formula & system & theory & remark & binding energy of 2 H relative to free atoms (positive = bound), with the Fermi level at the conduction band minimum of amorphous InGaZnO4 [eV] \\
\hline
O vacancy with 2 added H atoms near the amorphous SiO2/amorphous InGaZnO4 interface & in the amorphous InGaZnO4, 1.3 Å away from interface 1 & HISS & one site in one model; not checked against measurements & 5.25 \\